According to r²SCAN, In occupying an Al site at the coincidence-site-lattice Σ5 (310)[001] symmetric tilt boundary in θ-CuAl₂ (lowest-energy site, one solute atom per 0.91 nm²) has a r_min(In–Al) measured from the solute of 2.79 Å, a r_min(In–Cu) measured from the solute of 2.92 Å, a q_Bader of the In solute of -0.14 e and a V_Voronoi of the In solute of 18.5 Å3. According to r²SCAN, an O atom (bonded to 4 Zn; 3.85 Å from the defect) at interstitial H (charge +1; as a hydroxyl; nearest metals Zn at 2.4 Å, Zn at 2.4 Å, Zn at 2.5 Å, Zn at 2.6 Å and Zn at 2.8 Å) in amorphous gallium-zinc oxide (1:5 Ga:Zn) (remark: such values missed their lab check; a learned potential made the glass; includes a lasting rearrangement of the glass) has a ¹⁷O quadrupolar coupling constant C_Q of -1.67 MHz and an EFG asymmetry parameter η of 0.81. At the PBEsol on HSE06 geometries level, substitutional sulfur on the oxygen site neighboring substitutional tungsten on the hafnium site in baddeleyite-type HfO₂ (charge -1, spin 3/2, on the O site with 3 Hf at a mean 2.08 Å, about C1 symmetry, nucleus: Hf with 7 O at 2.05 to 2.31 Å, 3.13 Å from the atom with the most spin) (remark: hardly checked against measurements for such a metal; the isotropic part lacks core polarization) shows an isotropic hyperfine coupling constant of ¹⁷⁷Hf of 7.58 MHz and a ¹⁷⁷Hf anisotropic hyperfine parameter b (A∥ = a + 2b) of -0.12 MHz. According to ωB97M-V/SMD//B3LYP-D4, aqueous-phase F⁻-induced B–O cleavage of the borosilicate glass model B(OH)₂–OSi(OH)₃ (no extra explicit H2O, [etchant] = 1 M, associative mechanism) (remark: this method missed its lab check; with so few waters the separated reactants lie too high, so the etchant seems too reactive) has a reactant complex (RC) electronic energy relative to infinitely separated reactants of -86.4 kJ/mol, an Eel(TS1, B-F formation) − Eel(separated reactants) of -56.8 kJ/mol, an electronic energy of the intermediate adduct with respect to the isolated reactants of -100.4 kJ/mol, an electronic energy of the second saddle point (B-O breaking) relative to the separated-reactant asymptote of -15.7 kJ/mol and a ΔEel(separated reactants → product complex) of -53.8 kJ/mol. At the PBEsol on HSE06 geometries level, an O vacancy (charge +2; 5.7 Å into the amorphous SiO2 from the interface; nearest its centre are Si at 1.6 Å, O at 1.7 Å and O at 2.1 Å) in a stack of o-Hf₀.₅Zr₀.₅O₂(100) on a-SiO₂ (remark: atoms' shifts narrowly missed their lab check; one small model of the interface; the alloy is an ordered stand-in; includes a wider rearrangement of the stack) shows a defect-induced Si 2p BE shift in the initial-state approximation (one atom, 1.6 Å from the defect center) of 1.90 eV, a defect-induced O 1s BE shift in the initial-state approximation (one atom, 1.7 Å from the defect center) of 3.04 eV, a defect-induced ΔEB(O 1s) (initial state, averaged over 2 atoms 2.1 Å from the defect center) of 1.19 eV, a defect-induced O 1s BE shift in the initial-state approximation (one atom, 2.6 Å from the defect center) of 0.86 eV, a defect-induced Si 2p BE shift in the initial-state approximation (one atom, 2.7 Å from the defect center) of 1.38 eV and a defect-induced O 1s BE shift in the initial-state approximation (one atom, 2.9 Å from the defect center) of 0.43 eV. At the r2SCAN-D4/SMD//B3LYP-D4 level, the aqueous oxidation of the Si-Ge bond of Si(OH)3-GeH3 (a cluster model of SiGe) by H2O2 with F⁻ (3 further explicit waters, etchant at 1 mol/L, its parts already together, multistep oxidation) (remark: this method missed its lab check; the change with temperature is unreliable; ωB97M-V's barriers for Ge and SiGe are far above those from measured etch rates) shows a log10 k (Eyring, per bond, k in s⁻¹, 80 °C, 1 M preassociated etchant) of 7.1. According to DD-RSH-CAM, substitutional zirconium on the niobium site in B-Nb₂O₅ (remark: less sure for a partly filled d or f shell; a charge may not be stable; this method missed its lab check) has a (0/+) CTL above the VBM of 1.57 eV and a donor ionization energy (0/+) of 3.24 eV. According to HSE06 (relaxed in HSE06) + transition-state theory with r2SCAN prefactors, interstitial F in amorphous In-Ga-Zn-O with an In:Ga:Zn atomic ratio of 5:1:3 (average over sites) (remark: a learned potential made the glass; not checked against measurements; a lower hop is often missed; one hop doesn't show how mobile it is) has a lg of the lowest-barrier F migration-hop rate in s⁻¹, charge -1, at 100 °C of 0.1, a lg of the lowest-barrier F migration-hop rate in s⁻¹, charge -1, at 250 °C of 3.8 and a lg of the lowest-barrier F migration-hop rate in s⁻¹, charge -1, at 400 °C of 5.9. At the PBEsol level, the band of the C-H stretch of CH bonded to two C and Pt (2 modes per cell) at the reacting site after the step Pt(MeCp)Me3 → C9H15Pt* + H* (Pt(MeCp)Me3 dissociates at a C-H bond of the ring's methyl) on Ir(111) with no preadsorbed species (simulation cell of 1.0 nm²) (remark: such values missed their lab check in r2SCAN+rVV10; the product may have lower forms) shows an intensity-weighted average harmonic wavenumber of 3137 cm-1. At the HSE06 level, substitutional calcium on the aluminum site in ordered Sc₀.₁₂₅Al₀.₈₇₅N (Cm) (alloy with ordered site occupancy, 2a crystallographic site with 4 adjacent nitrogen atoms, 1.91 Å away on average) (remark: not checked against measurements) shows a luminescence band width at room temperature for capture of an electron by the defect with charge 0 of 0.59 eV. According to r²SCAN, interstitial H in amorphous In-W-O with an In/W atomic ratio of 14/1 (remark: a learned potential made the glass; not checked against measurements; leaves out levels buried in the valence band; some of its traps are shallow in r2SCAN, and may ionise in a larger cell) has a standard deviation over sites of the occupied Kohn-Sham defect level, charge -1, hydroxyl beside two trapped electrons of 0.27 eV. According to r2SCAN with semicore states, an O atom (bonded to 3 In and 1 Zn at 2.02 to 2.41 Å) in amorphous In-Ga-Zn oxide (In:Ga:Zn = 3:1:1) (defect-free, quenched sample 7) (remark: such values missed their lab check; a learned potential made the glass) has a ¹⁷O quadrupolar coupling constant C_Q of 2.14 MHz. According to HSE06, interstitial O near the interface of SiO2 on 4H-SiC(11-20) (0.6 Å into the amorphous SiO2 from interface 1, bonded to 2 Si at charge +2, bonded to 2 Si at charge -2) (remark: one site in one model; a metastable level; its rebonding leaves an atom further out short of a bond; not converged with the cell's size; its depth differs with its charge; this method missed its lab check) has a vertical charge transition level (charge -1 to -2) above the valence-band maximum of 4H-SiC of 2.62 eV, an E_rel (q: -1 → -2, after the vertical transition) of 0.56 eV and a configuration coordinate displacement ΔQ for the -1/-2 transition of 1.7 amu^½ Å. According to r²SCAN, nickel at the commensurate interface between Cu(111) and the Ta-terminated (0001) surface of trigonal Ta₂N (Γ = 1/0.72 atoms/nm², 13:9 interface supercell, twisted by 13.9°, Ta₂N lattice strained -1.2% and -1.2%) (remark: not checked against measurements; an idealized interface, with no sites tried inside the Ta2N) has a ΔE_seg for the most stable segregation site, bulk Cu substitutional reference (negative = attractive) of -0.26 eV. At the HSE06 on r2SCAN+rVV10 geometries level, non-polar orthorhombic (Pbcn) HfO2 with Ba on 6.25% of the cation sites and Mo on 6.25% of the cation sites (stress-free, one quasi-random Hf28Ba2Mo2O64 cell) (remark: not checked against measurements) shows an energy difference from the polar Pca2_1 phase, E − E(Pca2_1) of -40.4 meV per formula unit. At the r2SCAN+rVV10 level, one H2 molecule on free-standing graphene with a four-atom hole (one C and its three neighbours) (at the transition state for passing through) shows a largest harmonic wavenumber from the guest-only partial Hessian (sheet frozen) of 4577 cm-1, a 2nd highest harmonic normal-mode frequency of the guest with all host atoms fixed of 970 cm-1, a guest harmonic frequency ω (mode 3 in descending order, sheet held stationary) of 968 cm-1, a 4th highest harmonic wavenumber of the guest species (membrane atoms fixed) of 697 cm-1, a 5th highest harmonic wavenumber of the guest species (membrane atoms fixed) of 694 cm-1 and a magnitude of the imaginary frequency along the path for a fixed sheet of 417 cm-1.